Computed values

Experimentally, bulk HfB (phase not stated) has a band gap of 0 eV (a metal, no gap). According to optB86b-vdW, a (001) slab of orthorhombic HfB (hafnium monoboride) in Cmcm (d_slab = 8.0 Å) has a calculated band gap of 0.00 eV.
According to r²SCAN, cubic NbFe in Pm-3m has a calculated band gap of 0.00 eV.
At the r²SCAN level, a (0001) slab of rhombohedral ScPt2Zn2Ga2 in R-3m (d_slab = 13.8 Å) shows a mean distance to the nearest neighbour of 2.579 Å, a distance between the film's outermost nuclei of 12.28 Å and a shortest distance between two atoms of 2.535 Å.
At the r²SCAN level, a substitutional aluminum impurity at the nickel site in orthorhombic KNi2Sb2P2 in Immm (12.5% Al doping) shows a lattice constant a of 6.265 Å, a lattice constant b of 7.045 Å, a lattice constant c of 7.226 Å, a mean distance from the doped site to its 2 nearest neighbours of 2.367 Å and a change in volume per atom of 2.050 %.
At the LDA level, tetragonal KNaH2 in P4/mmm shows a shear modulus (Hill average) of 15.60 GPa, a Young's modulus (Hill average) of 37.56 GPa, an energy of mixing from KH and NaH in the Fm-3m structure of 52.96 meV/atom, a Poisson's ratio (Hill average) of 0.204, a longitudinal speed of sound in a polycrystal of 5.187 km/s and a transverse speed of sound in a polycrystal of 3.163 km/s.
According to HSE06, a neutral hafnium antisite on the magnesium site in cubic MgHfPtZn in F-43m (32-site supercell) has a density of states within about 0.4 eV of the Fermi level of 0.271 states/eV per atom.
At the r²SCAN level, a neutral W vacancy in WO3 in P63/mcm (24-atom cell) shows a mean outward shift of the defect site's first shell of neighbours of 0.192 Å and a largest shift of a host atom of 1.282 Å.
At the PBEsol level, tetragonal Cd2Hg2ZnTe5 in I-4m2 shows a shear modulus (Hill average) of 15.39 GPa, a Young's modulus (Hill average) of 41.27 GPa, an elastic constant C11 of 67.39 GPa, an elastic constant C12 of 24.70 GPa, an elastic constant C13 of 36.97 GPa and an elastic constant C33 of 55.73 GPa.